Computed values

ScLiZnAl (F-43m) by PBEsol+SOC → stiffness matrix element C44 67.26 GPa, ν_VRH 0.224, polycrystalline longitudinal elastic wave velocity vl 6.065 km/s, transverse sound velocity vt of the polycrystalline aggregate 3.616 km/s, θD from elastic constants 475.7 K
GeSe2O6 (P21/c), +1% biaxial strain in the (100) plane by HSE06+BSE → lowest direct exciton binding energy 0.836 eV, E_opt (first bright exciton) 5.028 eV, refractive index at λ = 589 nm from the Bethe–Salpeter equation 1.952
VMoSi2 (Pmm2) by r2SCAN+rVV10 → formation enthalpy -0.26 eV per atom
ordered W1.5Mo0.5Ru (Cmmm) by r2SCAN meta-GGA (remark: without LO-TO splitting) → highest-frequency Γ mode without LO–TO splitting 250 cm-1
Hf5InPt4 (C2/m) by DFT (PBEsol) → density of electronic states g(E) within roughly 0.4 eV on either side of the Fermi level 0.760 states/eV per atom, GH 35.62 GPa, Young's modulus (Voigt–Reuss–Hill average) 98.55 GPa, largest normal-mode wavenumber at the simulation cell's Brillouin-zone center 170.3 cm-1, mixing enthalpy with respect to P-3m1 Hf3Pt2 and P-3m1 In3Pt2 -66.10 meV/atom, ν_VRH 0.383
TiGeO4 (I-4m2) by DFT-LDA → computed electronic band gap 2.53 eV
Rb2Cs2Zn4AsP3 (Cm) by DFT (PBEsol) (remark: doubtful) → electron band mass 0.37 m0
MnCo (P-6m2) by r2SCAN meta-GGA → average volume per atom 10.1 Å³ per atom
Cd4SSeTe2 (R3m) by r2SCAN meta-GGA → average volume per atom 31.0 Å³ per atom
TaW2MoP4 (P3m1) by SCAN → density of electronic states g(E) within roughly 0.2 eV on either side of the Fermi level 0.409 states/eV per atom
ZnPb2HgS4 (P-42m) by DFT (PBEsol) → lowest optical phonon frequency at Γ (imaginary shown as negative) 29.15 cm-1
YIn4P5 (I-4m2) by optB86b-vdW → computed Eg (direct) 0.762 eV
BaSrAu4Ag2Zn4 (C2/m) by HSE06 hybrid DFT → formation enthalpy -0.40 eV per atom
SrGaH5 (P21) by r2SCAN meta-GGA → static dielectric constant ε0 10.2
AgCd2AlTe4 (I-42m), at 1.5 GPa by r2SCAN meta-GGA → computed electronic band gap 1.51 eV
Al4GeHfO10 (Amm2) by r2SCAN meta-GGA → electron band mass 0.53 m0